crystal & system & method & remark & result \\
\hline
dimerized silicon (100)-(2×1) whose dimers each carry one hydrogen atom and one NH2 group, the latter always on the same side of the row & reaction N-H* + AlMe3 → N-AlMe2* + CH4 (first ligand exchange), cell area 1.18 nm² & r2SCAN+rVV10 & - & zero-point energy correction to the activation barrier from the adsorbed state -0.12 eV; zero-point energy of the transition state relative to that of the isolated reactants -0.02 eV; zero-point vibrational energy (ZPVE) correction to the adsorption energy prior to reaction 0.10 eV; ZPE correction to the reaction energy from separated reactants to separated products 0.02 eV \\
otherwise H-terminated Si(110) & reaction Ge2H6(g) → GeH3* + GeH3* (dissociative adsorption; GeH3 goes to the Si atom and GeH3 to the Ge atom) at two bonded surface atoms (bare Si and bare Ge), 1.25 nm² supercell & r2SCAN+rVV10 & - & zero-point energy correction to the activation energy from the adsorbed state -0.06 eV; ΔZPE of the transition state relative to the separated reactants -0.04 eV; ZPE contribution to the adsorption energy of the precursor state before reaction 0.01 eV \\
α-cristobalite SiO2(101) with 4.9 single Si-OH groups per nm² & reaction O-WCl4* + H2O → O-WCl3(OH)* + HCl (co-reactant's ligand exchange; following O-H* + WCl5 → O-WCl4* + HCl; the grafted W is bonded to one O and one OH of the surface), 1.63 nm² supercell & r2SCAN+rVV10 & the saddle may be that of another motion & zero-point energy correction to the activation energy from the adsorbed state -0.13 eV; ΔZPE of the transition state relative to the separated reactants -0.02 eV \\